When Sc₄Pd₅Pt (space group C2/m) is calculated with r2SCAN meta-GGA, the Re εr at 633 nm wavelength is -1.0 and the imaginary part of the dielectric function at 633 nm is 15. We ran r2SCAN+rVV10 on CsTlAgCl4 (space group Cmcm) and found that its Re εr at 633 nm wavelength is 1.4 and its imaginary part of the dielectric function at 633 nm is 2.1. When Zr₂PdZn₂ (space group C2/m) is calculated with r2SCAN meta-GGA, the Re εr at 633 nm wavelength is -5.9 and the imaginary part of the dielectric function at 633 nm is 19. We ran r2SCAN meta-GGA on SrCa₂Pd₆Pt₃ (space group R-3m) and found that its Re εr at 633 nm wavelength is -7.7 and its imaginary part of the dielectric function at 633 nm is 21. We ran r2SCAN meta-GGA on Ta4Nb4Ru (space group I4/mmm) and found that its Re εr at 633 nm wavelength is 0.39 and its imaginary part of the dielectric function at 633 nm is 26. When Ba₂InAl₄Ge₃ (space group P-4m2) is calculated with r2SCAN meta-GGA, the Re εr at 633 nm wavelength is 3.3 and the imaginary part of the dielectric function at 633 nm is 22. When Sr₅Al₅Ge (space group P-6m2) is calculated with r2SCAN meta-GGA, the Re εr at 633 nm wavelength is 0.93 and the imaginary part of the dielectric function at 633 nm is 21. We ran r2SCAN meta-GGA on Hf₂Zr₂Ti₃ (space group C2/m) and found that its Re εr at 633 nm wavelength is -4.6 and its imaginary part of the dielectric function at 633 nm is 25.